Simulation summary

According to r²SCAN, TlCu6S4 (space group I4/mmm, tetragonal) has a net moment of 0.0 μB/atom.